At the rev-vdW-DF2 level, the reaction AlF2* → AlF* + F* on Rh(100) shows a stretched Al-F bond length in the TS geometry (bond breaking) of 2.46 Å, a ν‡ (magnitude of the imaginary frequency, fixed slab) of 207 cm^-1, a q_ads(TS), net Bader charge of 0.52 e and a ZPE correction to the forward barrier of -0.02 eV.